[DFT (PBE)] Co5Ir2Ni in C2/m: net magnetic moment μ = 1.1 μB per atom
[SCAN] GaO4Ta in Cmc2_1: calculated direct band gap = 2.862 eV
[DFT (PBEsol)] cubic BaO3Ti, (001) biaxial strain, ε∥ = -4.5%, ε⊥ = 0: electron effective mass = 0.53 mₑ; vs experiment: BaO3Ti (P4mm): electron mass 6.5 m_e (n-type)
[rev-vdW-DF2] GaGe2SbTe5 in P3m1, -1.6% (0001) biaxial strain: cell length a = 4.127 Å, lattice parameter c = 17.06 Å, theoretical density = 6.430 g/cm^3, mean nearest-neighbor separation = 2.911 Å, smallest first-neighbour distance of antimony = 2.990 Å, longest Sb–neighbour distance in the first coordination sphere = 3.170 Å
[GW (G0W0@PBE)] half-Heusler BiCoZr, uniaxial [110] strain of -1.5%: calculated direct band gap = 1.876 eV
[HSE06@PBE] AlAs6Ga5 in P3m1, uniaxial [1-100] strain of -1.6%: calculated direct band gap = 0.952 eV
[DFT (r2SCAN)] KScZr2O6 in Amm2: ΔEf = -3.3 eV atom⁻¹
[DFT (PBE)] AlC2InTi6 in P4/mmm: electronic DOS in a window of about ±0.2 eV centered on the Fermi energy = 0.648 states/eV per atom
[PET-MAD-S 1.6 (machine-learned potential)] Ga2InP3 in Imm2, under 8 GPa: V/N = 20 A^3/atom
[PET-OMat-S (machine-learned potential)] Co2OS in P-6m2, under 5 GPa: V/N = 12 A^3/atom
[DFT-LDA] AsIn2Sb in P-4m2, -1.5% (100) biaxial strain: strain energy Es = 4.200 meV/atom, mean in-plane normal stress in the tension-positive convention = -1.499 GPa
[r2SCAN+rVV10] SbScSeTe2 in R3m, -3% (0001) biaxial strain: calculated Eg = 0.0 eV
[DFT (PBEsol)] Ga2Ge2LiMg in P3m1, +6.75% shear deformation between [0001] and [1-100]: electronic DOS in a window of about ±0.2 eV centered on the Fermi energy = 0.294 states/eV per atom, strain energy Es = 6.961 meV/atom, shear stress σs = 1.823 GPa
[DFT (PBEsol)] GeNi3PtSi3 in Pm: ΔEf = -0.6 eV atom⁻¹
[rVV10] MAX-phase CGaTa2: ΔEf = -0.5 eV atom⁻¹
[DFT (PBE)] MgO6OsSr2 in Fm-3m, +6.75% shear deformation between [110] and [001]: net magnetic moment μ = 0.2 μB per atom